* NiPdFeMn (space group P4mm): revTPSS atomic volume 12.6 Å³/atom
* PbHgSeTe (space group Pmm2): GGA-PBE theoretical minimum direct energy gap 1.032 eV
* NaLaTi2O6 (space group I-42m), +2.4% biaxial strain in the (001) plane: SevenNet-0 (machine-learned potential) atomic volume 12.2 Å³/atom
* stannite copper cadmium germanium selenide (space group I-42m), -2.4% biaxial strain in the (001) plane: PET-OMAD-S (machine-learned potential) atomic volume 22.2 Å³/atom